- TaS3 (C2/m), r2SCAN-relaxed structure, b < c < a: PBEsol + Boltzmann transport with a constant mean free path (remark: not checked against measurements; without dispersion, so weakly bound layers or chains may lie too far apart) transverse orbital magnetoresistance Δρ/ρ at Bλ = 100 T nm (averaged over three axes) 2.3 %, transverse orbital magnetoresistance Δρ/ρ at Bλ = 1000 T nm (averaged over three axes) 110 %, orbital LMR at B × MFP = 100 T nm (mean of three axes) 2.3 %, orbital LMR at B × MFP = 1000 T nm (mean of three axes) 66 %